At the GGA-PBE level, ordered GaAs0.25P0.75 [P-43m] shows a lattice parameter along the a axis of 5.565 Å.
At the GGA-PBEsol level, ordered Hf0.5Ti0.5O2 [P2/c] shows a lattice parameter along the a axis of 5.462 Å, a b of 5.475 Å, a c of 5.738 Å, a ρ of 6.370 g/cm³, an avg. NN distance r_NN of 1.944 Å and a β angle of the conventional unit cell of 118.1 deg. When Hf0.5Ti0.5O2 (Pbcn) is measured, the density is 7.21 g/cm³.
At the GGA-PBEsol level, a (11-20)-oriented surface of ordered TaAs0.5P0.5 [P-6m2] (t_film = 6.6 Å) shows a WF of 4.5 eV.
According to HSE, ordered Ge0.25Si0.75 [P3m1] (at a (0001) biaxial strain of -1.5%) has a computed largest E_g near the Fermi energy of 0.962 eV and a computed energy gap between occupied and unoccupied states of 0.962 eV.
According to GGA-PBE, a (110)-oriented surface of titanium niobium silicide TiNbSi4 [F222] (t_film = 6.3 Å) has a DOS within ~0.2 eV of E_F of 0.626 states/eV per atom.
At the GGA-PBEsol level, a (11-20)-oriented surface of Cu2AsBr [P3m1] (t_film = 8.9 Å) shows a WF of 5.0 eV.
According to GGA-PBEsol, a (10-10)-oriented surface of Ti2CN [R-3m] (t_film = 4.3 Å) has an avg. NN distance r_NN of 1.962 Å, a slab thickness between the outermost nuclei of 3.904 Å and a shortest interatomic distance of 1.846 Å.
According to CHGNet 0.3.0 (machine-learned potential), a (001)-oriented surface of Pt (t_film = 3.9 Å) has a surface formation energy of 1.3 J m-2. Experiment gives Pt (Fm-3m) a mean surface energy of 2.28 J/m² (polycrystal).